First-principles data

r2SCAN+rVV10 run on triclinic AgNa5O18P6 in P1, no. 1 finished: calculated band gap = 3.94 eV